1. MgZnGe2O6 (space group Cm): GGA-PBEsol mean Mg–neighbor distance (6 nearest neighbors) 2.084 angstrom, mean Zn–neighbor distance (6 nearest neighbors) 2.096 angstrom